Computed values

When Pt3Ge2Si2 (No. 12) is calculated with r2SCAN meta-GGA, the C46 is -20.5 GPa.

When PtCeRa2O6 (No. 225) is calculated with HSE06 hybrid DFT, the calculated VBM–CBM gap is 3.04 eV.

We ran r2SCAN meta-GGA on GaCuNiLa (No. 160) and found that its bulk modulus B0 is 86 GPa.

When Mg2Pt3O8 (R-3m) is calculated with HSE06 hybrid DFT, the calculated VBM–CBM gap is 3.51 eV.